a-InGaZnO (In:Ga:Zn = 1:3:6), Ga atom (neighbours O at 1.79, 1.83, 1.89 and 1.93 Å; nearest metal Zn at 3.16 Å; 2.5 Å from the defect) at interstitial H (charge +1; as a hydroxyl; nearest metals Ga at 2.5 Å, Zn at 2.6 Å, In at 3.0 Å, Zn at 3.0 Å and Zn at 3.1 Å); LAK ΔSCF on r2SCAN geometries (remark: not checked against measurements; a learned potential made the glass; without the cell's charged background, about 0.2 eV higher per unit of positive charge); Ga 2p XPS binding energy shift vs. the mean over Ga atoms in the defect-free film 0.46 eV
interstitial C near the interface of SiO2 on the polar faces of 4H-SiC (model 3), 4.8 Å into the amorphous SiO2 from interface 1, the Si face, (0001), of 4H-SiC against SiO2, bonded to 1 O + 1 Si at charge +2, bonded to 1 O + 2 Si at charge -2, Fermi level at the VBM of 4H-SiC, against graphite; HISS (remark: one site in one model; includes a wider rearrangement of the stack; the defect moves or rebonds away from this site; its depth differs with its charge; not checked against measurements); ΔHf (q = +2) 3.01 eV
HfC (Fm-3m, no. 225), niobium diffusing interstitially; r2SCAN; Q_Bader(Nb), lowest-energy state 1.19 e; m_Nb, lowest-energy state 0 μB; relaxation volume in the lowest-energy state 28.3 Å3; d_min(Nb-C) in the lowest-energy configuration 2.02 Å; d_min(Nb-Hf) in the lowest-energy configuration 2.47 Å
gas-phase reaction AlF3(py) → AlF3 + pyridine, py: pyridine; a collision-limit estimate on CCSD(T)//PBE0-D3(BJ) (remark: not checked against measurements); log10 of the upper-bound first-order rate constant (s⁻¹) in the high-pressure limit at 200 °C -1.5; log10 of the upper-bound first-order rate constant (s⁻¹) in the high-pressure limit at 300 °C 1.9
SrTiO3 in the cubic Pm-3m structure with 4.17% of the O atoms replaced by H (2.1×10²¹ cm⁻³), periodic dopants in the neutral charge state, lattice vectors of the r2SCAN-relaxed undoped host, spin-orbit effects omitted; HSE06 on r2SCAN geometries (remark: not checked against measurements); shift of the lowest VBM sublevel (doped − undoped) -0.592 eV; spectral weight of the lowest sublevel of the split valence band edge 9 %; doping-induced shift of the second-lowest VBM-derived level -0.371 eV; VBM spectral weight (second split component from the bottom) 7 %; ΔEVB of the third-lowest split valence band edge level on doping -0.072 eV; percentage spectral weight of the third-lowest split VBM level 38 %
gas-phase reaction between IrH(CO)4 and atomic O yielding Ir(CO)4 and OH by abstraction; ωB97M-V//ωB97X-D3(BJ) (remark: this method missed its lab check on activation energies; strong spin-orbit coupling is left out); ΔH‡(298 K) relative to separated reactants on the triplet surface -5.0 kJ/mol
diamond:Si (Fd-3m host, 0.781% Si occupancy of the C sites, 1.4×10²¹ dopants per cm³), periodic dopants in the neutral charge state, lattice vectors of the r2SCAN-relaxed undoped host, spin-orbit effects omitted; r2SCAN (remark: not checked against measurements); number of free carriers per dopant atom in the host bands 0.00
alpha-Al2O3 (R-3c), Zn on Al's site next to interstitial H, net spin 1 μB at charge +1 and 0 μB at charge 0; r2SCAN (remark: from an extrapolated curve; such barriers missed their lab check, and real ones can be far lower); hole capture barrier Eb (classical, CCD, initial charge state q = 0) 0.09 eV; Eb (Marcus), hole capture, q = 0 0.10 eV
MoC (P-6m2, no. 187), substitutional cadmium impurity at the carbon site, element-rich limits at μi = μi(pure element) or where a vacancy formation energy reaches zero, other compounds neglected; r2SCAN (remark: not checked against measurements); Cd impurity formation energy in the Mo-rich limit, referenced to bulk Cd 9.32 eV; Cd impurity formation energy in the C-rich limit, referenced to bulk Cd 9.75 eV
Os (P63/mmc, no. 194), self-supporting film (orientation (11-20), thickness 3.01 nm), conduction along [1-100] at 300 K, 22 atomic planes thick; PBEsol on rescaled r2SCAN geometries (remark: not checked against measurements; functionals differ widely on its moments); ballistic conductance divided by width (Gb/W) 25.8 G₀/nm; ballistic conductance normalised to cross-sectional area 0.665 ×10¹⁵ S/m²; Sharvin conductance per unit area relative to the bulk value 0.586; CRTA conductivity divided by the bulk value at identical τ 0.253
wurtzite AlN (P63mc), Hf on Al's site next to Zr on Al's site, charge 0, spin 1, about Cs symmetry, nucleus: Zr with 5 N at 2.09 to 2.79 Å, part of the defect and with the most spin; r2SCAN on HSE06 geometries (remark: hardly checked against measurements for such a metal; the ground state is unsure; much of the isotropic part may be the PAW potential's error; the isotropic part is numerically unsure by about 3 MHz; the orbital term is left out, and may be large; the isotropic part lacks core polarization; in a test radical the isotropic part was over 25% off the all-electron value); ⁹¹Zr Fermi contact term A_iso -3.88 MHz
surface-hydroxylated m-ZrO2(-111) (4.5 OH_br/nm²), Si atom (bonded to 3 O and C) of intact adsorbed (3-aminopropyl)triethoxysilane, θ = 0.75 nm⁻²; r2SCAN ΔSCF on r2SCAN+rVV10 geometries (remark: its lab check passed, but had no case like this; a bond of the surface opens); Si 2p3/2 binding energy (referenced to the vacuum level of the adsorbate-free surface, calibrated to one measured line) 107.09 eV
reaction HCOOH* → HCO* + OH* on Mo(110) precovered with 1.1 PhMe per nm², 1.75 nm² of surface per periodic cell; rev-vdW-DF2 (remark: not checked against measurements); reaction energy relative to isolated adsorbed species, without coadsorbate interactions -1.46 eV
hydroxyl-covered anatase TiO2(001) with a terminal OH density of 4.7 × 10¹⁴ cm⁻², C atom (in C9H24N3Ti; bonded to 3 H and C; one of 3 alike) of the adsorbed product of the step O-H* + Ti(NEtMe)4 → O-Ti(NEtMe)3* + HNEtMe, θ = 0.78 nm⁻²; r2SCAN+rVV10 (remark: the real surface's full reconstruction is left out; the product may have lower forms); bond distance R(C–H) 1.09 Å; C-C bond distance 1.53 Å; height h above the top non-H atom of the adsorbate-free slab 3.2 Å
amorphous Ga-Zn oxide (Ga:Zn = 1:5), O atom (neighbours Zn at 1.92 Å (which has 3 O), Zn at 1.92 Å (5 O), Zn at 1.95 Å (4 O), Zn at 1.96 Å (3 O); 2.53 Å from the defect) at an O vacancy holding one H (charge -1; as H on metal; the missing O was bonded to 4 Zn; nearest metals Zn at 1.6 Å, Zn at 1.7 Å, Zn at 1.7 Å, Zn at 2.2 Å and Zn at 3.5 Å); HSE06 on r2SCAN geometries (remark: such values missed their lab check; a learned potential made the glass; metals trap two of the electrons, and in HSE06 such forms are almost never as stable as charge +1); nuclear quadrupole coupling constant C_Q of ¹⁷O -1.36 MHz; ηQ 0.19
RuF5 on Cl-precovered (6.2 Cl/nm²) Ru/Si-terminated CsCl-type RuSi(110), 0.97 nm² of surface per periodic cell; rev-vdW-DF2 (remark: this method missed its lab check on clean surfaces; the surface itself rearranges; an adsorbed state may be short-lived; the search may have missed a lower arrangement of the layer); ΔE_ads (negative for stable adsorption) -2.92 eV; E_ads − E_ads(clean surface), positive if weaker 1.24 eV
amorphous InZnO_x (In/Zn = 2/1), O atom (bonded to 4 In; 2.56 Å from the defect) at an O vacancy holding one H (charge +1; as H on metal; the missing O was bonded to 4 In; nearest metals In at 1.9 Å, In at 2.1 Å, In at 2.4 Å, In at 2.6 Å and In at 3.3 Å); LAK on r2SCAN geometries (remark: such values missed their lab check; a learned potential made the glass); nuclear quadrupole coupling constant C_Q of ¹⁷O 1.67 MHz
the aqueous oxidation of the In-P bond of In(OH)2(H2O)-PH2 (a cluster model of InP) by H2O2, 1 further explicit water, etchant at 1 mol/L, multistep oxidation; ωB97M-V/C-PCM//B3LYP-D4 (remark: this method missed its lab check; the change with temperature is unreliable; probably too high, as this functional overestimates saddles with a long O-O bond; the metal has fewer neighbors than in many solids, so may react far more easily than its film; the metal may hold too few waters; ωB97M-V's barriers on metals are below measured ones); log10 of the Eyring rate constant per bond (s⁻¹) at 80 °C and 1 M etchant -5.7
reactant complex of the gas-phase reaction Mo(N(CH3)2)4 + Si(OH)(NH2)3 → Mo(OSi(NH2)3)(N(CH3)2)3 + HN(CH3)2, singlet; second reactant: a molecular model of a silanol on nitride; surface modeled: silicon nitride; PBE0-D3(BJ)//ωB97X-D3(BJ) (remark: not checked against measurements; spin-contaminated); ΔH_298 with respect to the isolated reactants -36.7 kJ/mol
4H-SiC:N (P63mc, 0.781% of Si sites, [N] = 3.8×10²⁰ cm⁻³), periodically repeated neutral dopants, k site coordinated by 4 C, r2SCAN lattice constants of the pristine host, site symmetry m, no SOC; LAK on r2SCAN geometries (remark: not checked against measurements; another form is close in energy, and other methods may prefer it); calculated mean position of the lowest impurity band in the minority spin channel within the gap above E_VBM 0.33 eV; calculated E_min(IB, minority spin) − E_VBM for the lowest in-gap impurity band 0.21 eV; calculated lowest spin-minority gap impurity band, upper edge above the VBM 0.47 eV; filling of the lowest minority-spin impurity-derived band between the VBM and CBM 100 %; N weight of the lowest minority-spin impurity band in the band gap 21 %; weight of the lowest minority-spin in-gap impurity band on the atoms neighboring N 25 %
cubic Y2O3 (Ia-3, no. 206), pair made of a substitutional silicon impurity at the yttrium site and an yttrium vacancy, charge -1, spin 1/2, on the Y site with 6 O at a mean 2.28 Å and the Y site with 6 O at a mean 2.28 Å, about C1 symmetry, nucleus: Si with 4 O at 1.65 to 1.69 Å, part of the defect, 3.04 Å from the atom with the most spin; HSE06 (remark: this charge is never the stable one; the isotropic part lacks core polarization); Fermi-contact hyperfine coupling a for silicon-29 2.47 MHz; axial component b of the ²⁹Si hyperfine tensor (A∥ = a + 2b) -0.45 MHz
HfO2 (Pca21), Sr on Hf's site next to Y on Hf's site, charge 0, spin 1/2, about C1 symmetry, nucleus: O with 2 Hf at 2.06 Å, 1 Y at 2.25 Å and 1 Sr at 2.86 Å, 2.61 Å from the atom with the most spin; r2SCAN on HSE06 geometries (remark: a lower, rearranged state exists; the electron may be partly the host's own); oxygen-17 quadrupole coupling constant (QCC) 1.06 MHz; integrated spin magnetization in the atom's Voronoi volume 0.073 electrons
first-order saddle point on the gas-phase protolysis pathway from TaI5 + CH3CH2OH to Ta(CH3CH2O)I4 + HI, on the singlet potential energy surface; ωB97X-D3(BJ); length of the forming H–I bond 1.74 Å; Mayer bond order (MBO) of the H–I bond being formed 0.71
hydroxylated h-La2O3(0001) slab carrying 10.0 OH groups per nm², band of the antisymmetric C-H stretch of CH3 bonded to Si (6 modes per cell) at the reacting site after the step O-H* + SiMe3(NMe2) → O-SiMe3* + HNMe2, cell covering 1.2 square nanometres; r2SCAN+rVV10 (remark: such values missed their lab check in r2SCAN+rVV10; one of several forms of this termination; the product may have lower forms); intensity-weighted harmonic frequency ΣI_iω_i/ΣI_i 3078 cm^-1; anharmonic frequency (Morse estimate) 2950 cm^-1; harmonic wavenumber after deuteration (H → D) 2276 cm^-1